Task: estimate the transition-state theory on rev-vdW-DF2//r2SCAN+rVV10 result for the reaction CHO2* + H* → HCOOH at a full inhibitor layer of HCOOH (bound by HCOOH + OH* → CHO2* + H2O; 4.5 per nm²) on amorphous Al2O3 with 7.2 OH per nm² (1.11 nm² cell) (remark: r2SCAN+rVV10 missed its lab check on layers' densities and losses; one patch of a glass that a learned potential made; other bonds change too; the slab has a lower form).
Answer: Arrhenius activation energy for the forward reaction (250 °C) 0.96 eV, common logarithm of the forward-reaction rate coefficient in s⁻¹ at 250 °C 4.2 and log10(k_−1/s⁻¹) for the reverse step at 250 °C 12.5

Task: estimate the transition-state theory on optB88-vdW//r2SCAN+rVV10 result for the reaction C4H11O3Si* + H* → C4H10 + H2O3Si* at a full inhibitor layer of butyltrihydroxysilane (bound by Si(nBu)(OH)3 → SiC4H11O3* + H*; 2.8 per nm²) on methyl-terminated amorphous SiO2 with residual OH (2.8 Si-CH3 and 1.4 OH per nm²), a model of SiOCH (1.45 nm² cell) (remark: r2SCAN+rVV10 missed its lab check on layers' densities and losses; one patch of a glass that a learned potential made; the slab may have a lower form).
Answer: Arrhenius activation energy for the forward reaction (250 °C) 2.49 eV, common logarithm of the forward-reaction rate coefficient in s⁻¹ at 250 °C -11.1, log10(k_−1/s⁻¹) for the reverse step at 250 °C -20.2 and lg(k_des/s⁻¹) for gaseous product desorption, T = 250 °C 11.7

Task: estimate the transition-state theory on ωB97M-V//r2SCAN+rVV10 result for the reaction C2H5S* + H* → EtSH at a full inhibitor layer of ethanethiol (bound by EtSH + OH* → C2H5S* + H2O; 3.3 per nm²) on amorphous HfO2 with 6.7 OH/nm² (1.19 nm² cell) (remark: r2SCAN+rVV10 missed its lab check on layers' densities and losses; one patch of a glass that a learned potential made; the reference surface relaxed to a lower form).
Answer: Arrhenius activation energy for the forward reaction (250 °C) 0.84 eV, common logarithm of the forward-reaction rate coefficient in s⁻¹ at 250 °C 4.5, log10(k_−1/s⁻¹) for the reverse step at 250 °C 12.1, k_B T² d ln k_des/dT for the gaseous product at 250 °C 1.45 eV and lg(k_des/s⁻¹) for gaseous product desorption, T = 250 °C 3.3

Q: What does transition-state theory on r2SCAN+rVV10 give for the reaction C3H7O* → C3H6O + H* at a full inhibitor layer of isopropanol (bound by iPrOH → C3H7O* + ½ H2; 3.8 per nm²) on bare Ru(0001) (1.57 nm² cell) (remark: this method missed its lab check on layers' densities and losses; a higher saddle may lie on the way)?
A: The Arrhenius activation energy for the forward reaction (250 °C) is 0.77 eV, the common logarithm of the preexponential factor (in s⁻¹) of the forward rate constant at 250 °C is 13.3, the common logarithm of the forward-reaction rate coefficient in s⁻¹ at 250 °C is 5.9 and the log10(k_−1/s⁻¹) for the reverse step at 250 °C is 5.6.

Q: What does transition-state theory on rev-vdW-DF2//r2SCAN+rVV10 give for the reaction C3H4F3S* → C3H3F3 + S* + H* at a full inhibitor layer of CF3C2H4SH (bound by CF3C2H4SH + NH2* → C3H4SF3* + NH3; 3.4 per nm²) on amorphous Si3N4 surface with 4.3 NH2 nm⁻² and 4.3 NH nm⁻² (1.16 nm² cell) (remark: r2SCAN+rVV10 missed its lab check on layers' densities and losses; its edge-sharing tetrahedra may be unusually reactive; one patch of a glass that a learned potential made; the slab has a lower form)?
A: The Arrhenius activation energy for the forward reaction (250 °C) is 1.74 eV, the common logarithm of the forward-reaction rate coefficient in s⁻¹ at 250 °C is -3.8 and the log10(k_−1/s⁻¹) for the reverse step at 250 °C is 4.2.